Calculated properties

Q: What does HSE06 hybrid DFT give for the (100) surface of HfCoSi (P4/nmm, No. 129) (9.2 Å film) (remark: doubtful: it includes the strain energy of another functional's geometry)?
A: The surface energy σ is 2.68 J m-2.

Q: What does rVV10 give for ordered In0.875Ga0.125Se0.5S0.5 (P1, No. 1)?
A: The lattice parameter along the a axis is 3.985 Å, the lattice constant b is 6.920 Å and the lattice parameter c is 17.00 Å.

Q: What does DFT (PBEsol) give for Na2Li2Ta3NbTe8 (Cm)?
A: The volume per atom is 23.3 Å³ per atom.

Q: What does r2SCAN meta-GGA give for the (001) surface of Ti3Rh2Pt2 (C2/m, No. 12) (18.8 Å film)?
A: The work function φ is 4.41 eV.

Q: What does r2SCAN meta-GGA give for a neutral missing Pt atom in RuPt (P4/nmm, No. 129) (36-atom cell)?
A: The electronic DOS in a window of about ±0.4 eV centered on the Fermi energy is 0.941 states/eV per atom.

Task: estimate the HSE03 result for Ba2ScO4 (I4/mmm, No. 139).
Answer: electronic DOS in a window of about ±0.2 eV centered on the Fermi energy 0.891 states/eV per atom

Q: What does HSE06 hybrid DFT give for the (100) surface of CeRuSi3 (I4mm, No. 107) (4.1 Å film)?
A: The electronic DOS in a window of about ±0.2 eV centered on the Fermi energy is 0.735 states/eV per atom.

Task: estimate the r2SCAN meta-GGA result for a neutral Li vacancy in LiPd2 (Fd-3m) (24-atom cell).
Answer: electronic DOS in a window of about ±0.4 eV centered on the Fermi energy 0.493 states/eV per atom

Q: What does DFT (PBEsol) give for a neutral Zn vacancy (site 5 of 5) in MgZn5S5Se (P3m1) (36-atom cell) (remark: doubtful)?
A: The total magnetic moment per cell is 0.499 Bohr magnetons and the largest single-site spin moment (m_max) is 0.122 Bohr magnetons.

Task: estimate the LAK result for NbW5Ga2 (P-4m2, No. 115) (remark: doubtful: it includes the strain energy of another functional's geometry).
Answer: alloy formation enthalpy from the Pm-3n parent compounds W3Ga and Nb3Ga -12.47 meV atom⁻¹

Task: estimate the r2SCAN meta-GGA result for a neutral missing Yb atom in cubic Yb4As3 (28-atom cell, As-rich).
Answer: ΔEf 1.90 eV

Q: What does r2SCAN meta-GGA give for the (001) surface of Pb3S2Br2 (C2/m, No. 12) (7.6 Å film)?
A: The computed minimum direct band gap is 2.132 eV.